Relaxed structures from a DFT study of interstitial N at the 1/2⟨110⟩ 60° dislocation in Au (Fm-3m)

They can include metastable forms and reference structures, such as a clean host or a free molecule. Learned potentials proposed many of the starting structures, and made any amorphous part.

The defect in the dipole's cell (Au630N), relaxed in PBEsol with the first 417 atoms held:
631
Lattice="43.9403 0 -0.7218 1.2405 28.2963 0.7132 0 0 8.6613" pbc="T T T"
Au 25.762 1.048 -0.359
Au 20.598 1.246 -0.286
Au 27.482 3.318 -0.309
Au 32.586 3.256 -0.284
Au 22.343 3.484 -0.265
Au 42.462 10.467 -0.264
Au 29.203 5.614 -0.243
Au 34.266 5.583 -0.192
Au 24.117 5.735 -0.234
Au 30.933 7.942 -0.177
Au 25.957 8.037 -0.189
Au 40.888 8.031 -0.162
Au 37.557 10.347 -0.157
Au 35.922 7.942 -0.146
Au 32.637 10.303 -0.128
Au 27.719 10.375 -0.126
Au 29.42 12.727 -0.066
Au 34.316 12.698 -0.105
Au 24.541 12.894 -0.036
Au 31.095 15.093 -0.016
Au 26.217 15.231 0.034
Au 21.354 15.452 0.074
Au 27.898 17.572 0.098
Au 23.052 17.79 0.144
Au 29.639 19.94 0.145
Au 24.841 20.127 0.2
Au 19.93 20.302 0.224
Au 26.924 22.434 0.218
Au 28.719 24.678 0.228
Au 3.418 10.666 0.269
Au 21.758 22.606 0.272
Au 23.527 24.86 0.304
Au 30.442 26.945 0.264
Au 25.272 27.098 0.326
Au 1.867 8.208 0.388
Au 20.11 27.293 0.397
Au 0.494 5.775 0.713
Au 4.097 3.591 0.917
Au 28.332 0.979 1.065
Au 23.183 1.144 1.118
Au 7.662 1.351 1.085
Au 30.035 3.273 1.136
Au 18.012 1.334 1.193
Au 12.848 1.4 1.218
Au 24.919 3.391 1.15
Au 19.751 3.582 1.217
Au 31.735 5.588 1.218
Au 26.666 5.664 1.198
Au 21.545 5.822 1.233
Au 5.761 5.899 1.224
Au 43.357 8.107 1.224
Au 40.011 10.398 1.245
Au 9.334 3.659 1.262
Au 14.542 3.7 1.284
Au 36.798 5.597 1.295
Au 16.305 5.97 1.303
Au 33.429 7.931 1.283
Au 28.44 7.978 1.257
Au 38.409 7.977 1.301
Au 23.492 8.119 1.263
Au 18.646 8.322 1.307
Au 30.175 10.324 1.317
Au 35.1 10.313 1.308
Au 25.274 10.454 1.323
Au 11.007 5.981 1.366
Au 9.122 8.33 1.445
Au 13.89 8.419 1.369
Au 20.42 10.669 1.357
Au 15.572 10.831 1.417
Au 31.869 12.694 1.362
Au 26.977 12.796 1.392
Au 22.11 13.006 1.426
Au 10.721 10.801 1.496
Au 12.356 13.234 1.533
Au 17.24 13.196 1.471
Au 28.654 15.142 1.455
Au 23.786 15.341 1.499
Au 18.917 15.545 1.533
Au 30.323 17.503 1.51
Au 5.866 10.718 1.619
Au 7.485 13.149 1.627
Au 9.132 15.587 1.625
Au 14.023 15.634 1.564
Au 25.477 17.678 1.568
Au 20.619 17.889 1.6
Au 10.79 18.008 1.618
Au 15.715 18.008 1.606
Au 27.253 20.022 1.619
Au 12.456 20.394 1.639
Au 29.556 22.365 1.624
Au 4.296 8.295 1.67
Au 22.399 20.224 1.661
Au 17.445 20.357 1.665
Au 24.326 22.521 1.693
Au 14.144 22.739 1.703
Au 19.211 22.674 1.725
Au 26.117 24.762 1.71
Au 10.732 25.063 1.705
Au 27.858 27.006 1.732
Au 0.971 10.565 1.813
Au 20.953 24.951 1.775
Au 15.841 25.058 1.786
Au 22.688 27.201 1.808
Au 12.407 27.382 1.825
Au 17.54 27.356 1.858
Au 3.093 5.848 2.314
Au 25.762 1.048 2.528
Au 20.598 1.246 2.601
Au 10.262 1.38 2.627
Au 27.482 3.318 2.578
Au 32.586 3.256 2.603
Au 22.343 3.484 2.622
Au 6.723 3.623 2.591
Au 29.203 5.614 2.644
Au 42.462 10.467 2.623
Au 15.429 1.388 2.66
Au 11.938 3.695 2.737
Au 17.148 3.66 2.698
Au 34.266 5.583 2.695
Au 24.117 5.735 2.653
Au 18.942 5.908 2.709
Au 30.933 7.942 2.711
Au 35.922 7.942 2.741
Au 25.957 8.037 2.698
Au 40.888 8.031 2.725
Au 21.054 8.219 2.725
Au 37.557 10.347 2.73
Au 8.383 5.939 2.796
Au 13.651 5.997 2.784
Au 11.514 8.386 2.846
Au 16.263 8.397 2.781
Au 32.637 10.303 2.759
Au 27.719 10.375 2.761
Au 22.843 10.556 2.78
Au 17.998 10.77 2.828
Au 29.42 12.727 2.821
Au 34.316 12.698 2.782
Au 13.146 10.839 2.897
Au 24.541 12.894 2.851
Au 19.678 13.114 2.891
Au 14.798 13.238 2.943
Au 31.095 15.093 2.871
Au 26.217 15.231 2.922
Au 6.713 8.3 2.967
Au 8.297 10.752 2.992
Au 9.92 13.196 3.019
Au 21.354 15.452 2.961
Au 11.576 15.624 3.033
Au 16.472 15.608 2.99
Au 27.898 17.572 2.985
Au 23.052 17.79 3.031
Au 18.173 17.963 3.049
Au 29.639 19.94 3.032
Au 5.044 13.1 3.134
Au 8.333 17.971 3.086
Au 13.252 18.023 3.052
Au 24.841 20.127 3.087
Au 19.93 20.302 3.111
Au 9.963 20.378 3.069
Au 14.952 20.387 3.098
Au 26.924 22.434 3.105
Au 11.613 22.74 3.112
Au 28.719 24.678 3.115
Au 3.418 10.666 3.156
Au 21.758 22.606 3.159
Au 16.676 22.719 3.165
Au 23.527 24.86 3.191
Au 18.393 25.019 3.232
Au 13.289 25.069 3.204
Au 30.442 26.945 3.151
Au 25.272 27.098 3.213
Au 9.827 27.364 3.191
Au 1.867 8.208 3.275
Au 20.11 27.293 3.284
Au 14.975 27.384 3.3
Au 0.494 5.775 3.6
Au 4.097 3.591 3.804
Au 28.332 0.979 3.952
Au 23.183 1.144 4.005
Au 7.662 1.351 3.972
Au 30.035 3.273 4.023
Au 24.919 3.391 4.037
Au 18.012 1.334 4.08
Au 12.848 1.4 4.105
Au 19.751 3.582 4.104
Au 9.334 3.659 4.149
Au 31.735 5.588 4.105
Au 26.666 5.664 4.085
Au 21.545 5.822 4.12
Au 5.761 5.899 4.111
Au 28.44 7.978 4.144
Au 43.357 8.107 4.111
Au 40.011 10.398 4.132
Au 14.542 3.7 4.171
Au 36.798 5.597 4.182
Au 16.305 5.97 4.191
Au 33.429 7.931 4.17
Au 38.409 7.977 4.188
Au 23.492 8.119 4.15
Au 18.646 8.322 4.194
Au 30.175 10.324 4.204
Au 35.1 10.313 4.195
Au 25.274 10.454 4.21
Au 20.42 10.669 4.245
Au 31.869 12.694 4.249
Au 11.007 5.981 4.253
Au 9.122 8.33 4.332
Au 13.89 8.419 4.257
Au 15.572 10.831 4.304
Au 26.977 12.796 4.279
Au 22.11 13.006 4.313
Au 28.654 15.142 4.342
Au 10.721 10.801 4.383
Au 12.356 13.234 4.42
Au 17.24 13.196 4.358
Au 23.786 15.341 4.386
Au 18.917 15.545 4.42
Au 30.323 17.503 4.398
Au 5.866 10.718 4.506
Au 7.485 13.149 4.514
Au 9.132 15.587 4.512
Au 14.023 15.634 4.451
Au 25.477 17.678 4.455
Au 20.619 17.889 4.487
Au 10.79 18.008 4.505
Au 15.715 18.008 4.493
Au 27.253 20.022 4.506
Au 22.399 20.224 4.548
Au 12.456 20.394 4.526
Au 29.556 22.365 4.511
Au 4.296 8.295 4.557
Au 17.445 20.357 4.552
Au 24.326 22.521 4.58
Au 14.144 22.739 4.59
Au 19.211 22.674 4.612
Au 26.117 24.762 4.597
Au 10.732 25.063 4.592
Au 27.858 27.006 4.62
Au 0.971 10.565 4.7
Au 20.953 24.951 4.662
Au 15.841 25.058 4.673
Au 22.688 27.201 4.695
Au 12.407 27.382 4.712
Au 17.54 27.356 4.746
Au 3.093 5.848 5.201
Au 25.762 1.048 5.415
Au 20.598 1.246 5.488
Au 10.262 1.38 5.514
Au 15.429 1.388 5.547
Au 27.482 3.318 5.465
Au 32.586 3.256 5.49
Au 22.343 3.484 5.51
Au 6.723 3.623 5.478
Au 29.203 5.614 5.531
Au 24.117 5.735 5.54
Au 42.462 10.467 5.51
Au 11.938 3.695 5.624
Au 17.148 3.66 5.586
Au 34.266 5.583 5.582
Au 18.942 5.908 5.596
Au 30.933 7.942 5.598
Au 35.922 7.942 5.628
Au 25.957 8.037 5.586
Au 40.888 8.031 5.612
Au 21.054 8.219 5.612
Au 32.637 10.303 5.647
Au 37.557 10.347 5.617
Au 27.719 10.375 5.648
Au 8.383 5.94 5.683
Au 13.651 5.997 5.671
Au 11.514 8.386 5.733
Au 16.263 8.397 5.668
Au 22.843 10.556 5.667
Au 17.998 10.77 5.715
Au 29.42 12.727 5.709
Au 34.316 12.698 5.669
Au 24.541 12.894 5.738
Au 13.145 10.839 5.784
Au 19.678 13.114 5.778
Au 14.798 13.238 5.83
Au 31.095 15.093 5.758
Au 26.217 15.231 5.809
Au 21.354 15.452 5.848
Au 6.713 8.3 5.855
Au 8.297 10.752 5.879
Au 9.92 13.196 5.906
Au 11.576 15.624 5.92
Au 16.472 15.608 5.877
Au 27.898 17.572 5.872
Au 23.052 17.79 5.918
Au 13.252 18.023 5.939
Au 18.173 17.963 5.936
Au 29.639 19.94 5.92
Au 3.418 10.666 6.043
Au 5.044 13.1 6.021
Au 8.333 17.971 5.973
Au 24.841 20.127 5.974
Au 19.93 20.302 5.998
Au 9.963 20.378 5.956
Au 14.952 20.387 5.985
Au 26.924 22.434 5.992
Au 21.758 22.606 6.046
Au 11.613 22.74 5.999
Au 28.719 24.678 6.002
Au 30.442 26.945 6.038
Au 16.676 22.719 6.052
Au 23.527 24.86 6.078
Au 18.393 25.019 6.119
Au 13.289 25.069 6.091
Au 25.272 27.098 6.1
Au 9.827 27.364 6.078
Au 1.867 8.208 6.162
Au 20.11 27.293 6.171
Au 14.975 27.384 6.187
Au 0.494 5.775 6.487
Au 4.097 3.591 6.692
Au 28.332 0.979 6.839
Au 23.183 1.144 6.893
Au 7.662 1.351 6.859
Au 30.035 3.273 6.91
Au 24.919 3.391 6.925
Au 18.012 1.334 6.968
Au 12.848 1.4 6.992
Au 19.751 3.582 6.991
Au 9.334 3.659 7.037
Au 31.735 5.588 6.992
Au 26.666 5.664 6.973
Au 21.545 5.822 7.007
Au 5.761 5.899 6.998
Au 28.44 7.978 7.031
Au 23.492 8.119 7.038
Au 43.357 8.107 6.999
Au 40.011 10.398 7.019
Au 14.542 3.7 7.058
Au 36.798 5.597 7.069
Au 11.007 5.981 7.14
Au 16.305 5.97 7.078
Au 33.429 7.931 7.057
Au 38.409 7.977 7.075
Au 18.646 8.322 7.081
Au 13.89 8.419 7.144
Au 30.175 10.324 7.091
Au 35.1 10.313 7.083
Au 25.274 10.454 7.098
Au 20.42 10.669 7.131
Au 31.869 12.694 7.136
Au 9.122 8.33 7.219
Au 15.572 10.831 7.191
Au 26.977 12.796 7.167
Au 22.11 13.006 7.2
Au 17.24 13.196 7.245
Au 28.654 15.142 7.23
Au 10.721 10.801 7.27
Au 12.356 13.234 7.307
Au 23.786 15.341 7.274
Au 18.917 15.545 7.307
Au 14.023 15.634 7.338
Au 30.323 17.503 7.285
Au 25.477 17.678 7.343
Au 4.296 8.295 7.444
Au 5.866 10.718 7.393
Au 7.485 13.149 7.402
Au 9.132 15.587 7.399
Au 20.619 17.889 7.374
Au 10.79 18.008 7.392
Au 15.715 18.008 7.38
Au 27.253 20.022 7.394
Au 22.399 20.224 7.435
Au 12.456 20.394 7.413
Au 17.445 20.357 7.439
Au 29.556 22.365 7.399
Au 24.326 22.521 7.468
Au 14.144 22.739 7.477
Au 19.211 22.674 7.499
Au 26.117 24.762 7.485
Au 20.953 24.951 7.549
Au 10.732 25.063 7.479
Au 27.858 27.006 7.507
Au 0.971 10.565 7.586
Au 15.841 25.058 7.56
Au 22.688 27.201 7.582
Au 12.407 27.382 7.599
Au 17.54 27.356 7.633
Au 3.093 5.848 8.088
Au 10.262 1.38 8.401
Au 15.429 1.388 8.434
Au 6.723 3.623 8.365
Au 11.938 3.695 8.511
Au 17.148 3.66 8.472
Au 18.942 5.908 8.483
Au 21.054 8.219 8.499
Au 8.383 5.939 8.569
Au 13.651 5.997 8.558
Au 11.514 8.386 8.62
Au 16.263 8.397 8.555
Au 22.843 10.556 8.554
Au 17.998 10.77 8.602
Au 6.713 8.3 8.741
Au 13.146 10.839 8.671
Au 19.678 13.114 8.665
Au 14.798 13.238 8.717
Au 8.297 10.752 8.766
Au 9.92 13.196 8.793
Au 11.576 15.624 8.807
Au 16.472 15.608 8.764
Au 13.252 18.023 8.826
Au 18.173 17.963 8.823
Au 9.963 20.378 8.843
Au 5.044 13.1 8.908
Au 8.333 17.971 8.86
Au 14.952 20.387 8.872
Au 11.613 22.74 8.886
Au 16.676 22.719 8.939
Au 18.393 25.019 9.006
Au 13.289 25.069 8.977
Au 9.827 27.364 8.965
Au 14.975 27.384 9.074
Au 30.895 0.948 -0.378
Au 36.042 0.964 -0.279
Au 44.094 12.919 -0.323
Au 39.204 12.771 -0.186
Au 40.851 15.202 -0.204
Au 42.478 17.634 -0.233
Au 37.707 3.284 -0.147
Au 39.331 5.639 -0.103
Au 35.97 15.106 -0.09
Au 37.586 17.528 -0.061
Au 41.22 1.063 -0.043
Au 42.846 3.415 -0.014
Au 32.746 17.482 0.033
Au 39.164 19.951 -0.012
Au 34.389 19.92 0.09
Au 32.171 22.333 0.15
Au 37.309 22.362 0.175
Au 33.914 24.64 0.197
Au 39.098 24.694 0.304
Au 35.603 26.949 0.289
Au 40.798 27.033 0.597
Au 44.389 24.813 0.733
Au 2.457 1.241 0.813
Au 42.914 22.375 0.909
Au 33.463 0.948 1.092
Au 35.141 3.264 1.212
Au 41.648 12.833 1.196
Au 43.296 15.28 1.161
Au 38.628 0.994 1.304
Au 36.761 12.725 1.306
Au 38.409 15.15 1.306
Au 40.025 17.568 1.315
Au 41.568 19.977 1.266
Au 40.271 3.337 1.372
Au 41.873 5.699 1.379
Au 33.534 15.085 1.395
Au 35.167 17.5 1.437
Au 43.801 1.138 1.462
Au 36.769 19.949 1.501
Au 2.066 27.175 1.484
Au 32.012 19.905 1.561
Au 7.486 20.339 1.625
Au 34.774 22.338 1.584
Au 4.038 22.616 1.562
Au 9.088 22.724 1.626
Au 31.317 24.637 1.647
Au 5.612 24.99 1.568
Au 7.238 27.338 1.636
Au 4.251 15.47 1.725
Au 5.886 17.913 1.676
Au 2.545 20.197 1.69
Au 40.005 22.395 1.675
Au 36.501 24.668 1.667
Au 33.018 26.935 1.708
Au 2.6 13.02 1.76
Au 0.989 17.737 1.82
Au 38.191 26.976 1.82
Au 41.766 24.696 2.057
Au 43.405 27.065 2.136
Au 1.487 3.502 2.224
Au 5.051 1.322 2.367
Au 30.894 0.948 2.51
Au 44.03 20.088 2.513
Au 36.037 0.968 2.607
Au 44.094 12.919 2.562
Au 37.704 3.288 2.738
Au 39.204 12.772 2.703
Au 40.851 15.207 2.686
Au 42.481 17.634 2.658
Au 41.218 1.046 2.838
Au 39.331 5.641 2.784
Au 35.972 15.11 2.799
Au 37.594 17.543 2.829
Au 42.842 3.41 2.872
Au 32.745 17.482 2.92
Au 39.172 20.003 2.871
Au 34.381 19.921 2.978
Au 32.19 22.332 3.041
Au 37.421 22.372 3.029
Au 1.498 22.534 2.976
Au 6.569 22.683 3.034
Au 3.048 24.909 2.958
Au 4.654 27.27 2.992
Au 6.692 15.536 3.113
Au 5.015 20.279 3.081
Au 33.91 24.641 3.087
Au 8.173 25.044 3.074
Au 1.806 15.371 3.239
Au 3.442 17.831 3.173
Au 39.126 24.701 3.18
Au 35.6 26.953 3.177
Au 40.818 26.988 3.46
Au 42.855 22.458 3.637
Au 44.406 24.816 3.622
Au 2.455 1.242 3.698
Au 33.463 0.947 3.981
Au 43.299 15.269 4.049
Au 35.141 3.264 4.101
Au 41.648 12.833 4.083
Au 38.631 0.998 4.174
Au 36.761 12.725 4.193
Au 38.41 15.158 4.193
Au 40.028 17.593 4.199
Au 41.601 20.019 4.152
Au 43.805 1.143 4.348
Au 40.272 3.338 4.254
Au 41.873 5.7 4.264
Au 33.534 15.086 4.283
Au 35.169 17.505 4.322
Au 36.765 19.963 4.377
Au 4.044 22.618 4.441
Au 2.066 27.175 4.37
Au 32.01 19.905 4.45
Au 7.483 20.34 4.512
Au 34.817 22.343 4.462
Au 40.075 22.424 4.51
Au 9.088 22.724 4.514
Au 31.32 24.637 4.535
Au 36.517 24.676 4.542
Au 5.621 24.992 4.455
Au 7.239 27.34 4.522
Au 2.6 13.019 4.649
Au 4.249 15.471 4.614
Au 5.884 17.914 4.565
Au 2.565 20.181 4.564
Au 33.018 26.936 4.596
Au 1.001 17.711 4.692
Au 38.199 26.988 4.699
Au 41.783 24.708 4.938
Au 43.413 27.074 5.024
Au 1.488 3.503 5.11
Au 5.055 1.323 5.254
Au 30.895 0.948 5.397
Au 44.081 20.016 5.369
Au 36.044 0.966 5.497
Au 44.094 12.916 5.452
Au 42.48 17.621 5.532
Au 37.708 3.285 5.625
Au 39.204 12.773 5.589
Au 40.85 15.207 5.571
Au 41.225 1.069 5.722
Au 39.332 5.64 5.671
Au 35.973 15.112 5.685
Au 37.592 17.549 5.713
Au 39.175 20.004 5.73
Au 42.846 3.418 5.758
Au 32.746 17.484 5.807
Au 1.547 22.516 5.837
Au 3.053 24.913 5.844
Au 34.384 19.925 5.863
Au 32.185 22.333 5.922
Au 37.361 22.368 5.896
Au 6.564 22.684 5.921
Au 4.66 27.274 5.878
Au 6.692 15.535 6
Au 5.015 20.28 5.974
Au 33.919 24.641 5.97
Au 8.175 25.043 5.964
Au 1.805 15.373 6.131
Au 3.437 17.836 6.067
Au 39.121 24.724 6.052
Au 35.606 26.952 6.065
Au 40.813 27.042 6.323
Au 43.023 22.351 6.376
Au 44.406 24.821 6.504
Au 2.463 1.243 6.584
Au 33.465 0.948 6.867
Au 43.297 15.274 6.938
Au 35.143 3.264 6.987
Au 41.649 12.832 6.97
Au 41.594 19.969 7.017
Au 38.633 0.999 7.07
Au 40.273 3.34 7.144
Au 36.761 12.726 7.078
Au 38.41 15.155 7.078
Au 40.024 17.581 7.083
Au 43.819 1.157 7.235
Au 41.873 5.701 7.153
Au 33.534 15.086 7.169
Au 35.167 17.505 7.208
Au 32.013 19.906 7.337
Au 36.773 19.957 7.266
Au 4.042 22.619 7.339
Au 5.613 24.992 7.342
Au 2.075 27.181 7.255
Au 7.485 20.339 7.4
Au 34.774 22.34 7.35
Au 39.715 22.351 7.37
Au 9.085 22.724 7.401
Au 31.321 24.638 7.42
Au 36.513 24.669 7.43
Au 7.24 27.339 7.411
Au 2.6 13.021 7.536
Au 4.25 15.472 7.501
Au 5.884 17.914 7.452
Au 2.557 20.197 7.469
Au 33.021 26.936 7.482
Au 0.991 17.722 7.599
Au 38.205 26.978 7.593
Au 41.768 24.881 7.812
N 41.705 22.806 7.894
Au 43.438 27.12 7.91
Au 1.495 3.507 7.999
Au 5.053 1.321 8.142
Au 44.037 20.082 8.281
Au 3.039 24.91 8.733
Au 1.502 22.531 8.756
Au 6.564 22.682 8.809
Au 8.17 25.043 8.849
Au 4.656 27.27 8.767
Au 6.693 15.535 8.886
Au 5.015 20.28 8.861
Au 1.805 15.378 9.019
Au 3.437 17.839 8.953

The defect in the perfect supercell (Au243N), relaxed in PBEsol with the first 33 atoms held:
244
Lattice="22.5026 0 1.4436 12.5015 21.2157 1.4436 0 0 8.6613" pbc="T T T"
Au 5.834 4.715 1.444
Au 12.502 7.072 1.444
Au 8.334 4.715 2.887
Au 5.001 7.072 2.887
Au 25.003 7.072 2.887
Au 16.669 9.429 2.887
Au 21.669 9.429 2.887
Au 20.002 14.144 2.887
Au 5.834 4.715 4.331
Au 12.502 7.072 4.331
Au 19.169 9.429 4.331
Au 24.17 9.429 4.331
Au 20.836 11.787 4.331
Au 8.334 4.715 5.774
Au 5.001 7.072 5.774
Au 25.003 7.072 5.774
Au 16.669 9.429 5.774
Au 21.669 9.429 5.774
Au 20.002 14.144 5.774
Au 5.834 4.715 7.218
Au 12.502 7.072 7.218
Au 19.169 9.429 7.218
Au 24.17 9.429 7.218
Au 20.836 11.787 7.218
Au 8.334 4.715 8.661
Au 5.001 7.072 8.661
Au 25.003 7.072 8.661
Au 16.669 9.429 8.661
Au 21.669 9.429 8.661
Au 20.002 14.144 8.661
Au 19.169 9.429 10.105
Au 24.17 9.429 10.105
Au 20.836 11.787 10.105
Au 2.538 0.016 1.439
Au 7.504 0.001 1.441
Au 12.484 0.006 1.444
Au 17.472 0.036 1.437
Au 4.179 2.366 1.441
Au 9.165 2.359 1.443
Au 14.157 2.372 1.44
Au 19.17 2.351 1.431
Au 10.831 4.715 1.443
Au 15.831 4.736 1.438
Au 7.5 7.064 1.444
Au 17.507 7.077 1.44
Au 9.166 9.409 1.444
Au 14.167 9.44 1.442
Au 10.842 11.751 1.442
Au 15.835 11.79 1.44
Au 12.496 14.144 1.438
Au 14.173 16.51 1.431
Au 0.005 0 2.871
Au 5.016 0.002 2.883
Au 9.992 0.001 2.884
Au 14.971 0.02 2.885
Au 20.006 0.006 2.879
Au 1.667 2.359 2.878
Au 6.671 2.359 2.886
Au 11.66 2.362 2.885
Au 16.656 2.392 2.875
Au 21.67 2.364 2.877
Au 3.333 4.716 2.886
Au 13.331 4.724 2.884
Au 18.339 4.721 2.877
Au 23.334 4.721 2.883
Au 10.001 7.065 2.889
Au 15.001 7.085 2.882
Au 20.006 7.073 2.884
Au 6.662 9.415 2.891
Au 11.672 9.417 2.888
Au 26.661 9.421 2.888
Au 8.327 11.745 2.897
Au 13.336 11.791 2.885
Au 18.338 11.785 2.885
Au 23.333 11.785 2.889
Au 28.311 11.754 2.89
Au 29.957 14.045 2.889
Au 10.018 14.054 2.921
Au 14.999 14.148 2.879
Au 25 14.144 2.89
Au 31.661 16.209 2.877
Au 11.676 16.496 2.878
Au 16.671 16.497 2.88
Au 21.666 16.495 2.886
Au 26.671 16.503 2.892
N 31.706 18.256 2.888
Au 13.432 18.869 2.911
Au 18.346 18.856 2.881
Au 23.318 18.856 2.888
Au 28.289 18.872 2.889
Au 33.632 18.957 2.857
Au 2.508 -0.002 4.318
Au 7.506 0 4.327
Au 12.476 0.005 4.328
Au 17.446 0.087 4.349
Au 4.168 2.359 4.324
Au 9.165 2.359 4.33
Au 14.152 2.379 4.324
Au 19.168 2.37 4.319
Au 10.834 4.714 4.33
Au 15.83 4.742 4.321
Au 20.838 4.716 4.324
Au 7.499 7.067 4.333
Au 17.506 7.078 4.325
Au 22.505 7.074 4.329
Au 9.169 9.413 4.337
Au 14.171 9.436 4.328
Au 10.846 11.755 4.341
Au 15.84 11.788 4.326
Au 25.828 11.785 4.335
Au 12.505 14.147 4.331
Au 17.503 14.14 4.326
Au 22.502 14.14 4.332
Au 27.49 14.139 4.339
Au 14.17 16.498 4.326
Au 19.168 16.495 4.327
Au 24.164 16.496 4.332
Au 29.158 16.489 4.339
Au 15.873 18.855 4.334
Au 20.834 18.853 4.325
Au 25.801 18.86 4.331
Au 30.67 18.965 4.501
Au 0.01 0.003 5.756
Au 5.015 0.002 5.762
Au 9.993 -0.001 5.773
Au 14.947 0.039 5.776
Au 19.988 0.01 5.759
Au 1.67 2.36 5.762
Au 6.67 2.359 5.77
Au 11.66 2.361 5.774
Au 16.647 2.419 5.768
Au 21.668 2.353 5.761
Au 3.334 4.717 5.77
Au 13.331 4.726 5.774
Au 18.34 4.732 5.766
Au 23.337 4.714 5.767
Au 10.002 7.063 5.774
Au 15 7.086 5.771
Au 20.006 7.076 5.771
Au 6.667 9.428 5.776
Au 11.677 9.416 5.774
Au 26.668 9.43 5.777
Au 8.335 11.781 5.776
Au 13.348 11.788 5.771
Au 18.338 11.785 5.773
Au 23.334 11.784 5.777
Au 28.334 11.786 5.779
Au 9.998 14.141 5.77
Au 15.005 14.143 5.769
Au 25 14.141 5.78
Au 30.001 14.139 5.777
Au 11.649 16.515 5.762
Au 16.675 16.49 5.765
Au 21.664 16.494 5.773
Au 26.656 16.5 5.779
Au 31.656 16.501 5.769
Au 13.342 18.859 5.758
Au 18.358 18.853 5.766
Au 23.312 18.852 5.772
Au 28.238 18.883 5.808
Au 33.335 18.869 5.755
Au 2.541 0.021 7.199
Au 7.504 0 7.212
Au 12.476 0.005 7.222
Au 17.451 0.083 7.184
Au 4.18 2.368 7.209
Au 9.165 2.359 7.216
Au 14.152 2.379 7.219
Au 19.168 2.372 7.205
Au 10.833 4.714 7.218
Au 15.83 4.744 7.218
Au 20.839 4.718 7.208
Au 7.499 7.066 7.216
Au 17.506 7.079 7.216
Au 22.504 7.073 7.214
Au 9.169 9.413 7.214
Au 14.17 9.437 7.218
Au 10.847 11.755 7.203
Au 15.84 11.788 7.217
Au 25.836 11.787 7.221
Au 12.505 14.148 7.204
Au 17.503 14.141 7.216
Au 22.5 14.138 7.219
Au 27.505 14.148 7.222
Au 14.172 16.498 7.2
Au 19.169 16.496 7.215
Au 24.156 16.491 7.221
Au 29.155 16.515 7.22
Au 15.876 18.854 7.191
Au 20.835 18.853 7.216
Au 25.77 18.859 7.222
Au 30.8 18.888 7.213
Au 20.017 0.015 8.642
Au 0.08 0.073 8.645
Au 21.674 2.369 8.644
Au 10.019 14.052 8.62
Au 11.677 16.498 8.641
Au 13.444 18.876 8.607
Au 28.24 18.88 8.639
Au 33.337 18.874 8.64
Au 5.022 0.007 8.654
Au 9.99 0 8.662
Au 14.974 0.02 8.66
Au 1.692 2.391 8.652
Au 6.674 2.361 8.659
Au 11.659 2.361 8.662
Au 16.656 2.39 8.658
Au 3.339 4.726 8.659
Au 13.331 4.725 8.662
Au 18.34 4.722 8.655
Au 23.337 4.722 8.653
Au 10.002 7.064 8.661
Au 15.001 7.087 8.661
Au 20.007 7.074 8.658
Au 6.662 9.415 8.66
Au 11.671 9.417 8.661
Au 26.669 9.429 8.661
Au 8.328 11.746 8.655
Au 13.335 11.793 8.658
Au 18.337 11.784 8.661
Au 23.334 11.784 8.662
Au 28.334 11.786 8.663
Au 14.999 14.148 8.657
Au 24.999 14.141 8.664
Au 30.003 14.14 8.663
Au 16.671 16.497 8.653
Au 21.665 16.493 8.663
Au 26.655 16.5 8.665
Au 31.658 16.502 8.654
Au 18.349 18.854 8.653
Au 23.312 18.852 8.668
Au 30.691 18.972 9.927
Au 20.836 4.716 10.097
Au 22.504 7.075 10.103
Au 25.828 11.786 10.106
Au 17.502 14.141 10.101
Au 22.5 14.14 10.106
Au 27.494 14.141 10.104
Au 19.166 16.496 10.101
Au 24.164 16.495 10.109
Au 29.159 16.494 10.101
Au 15.878 18.864 10.094
Au 20.829 18.852 10.103
Au 25.802 18.859 10.114
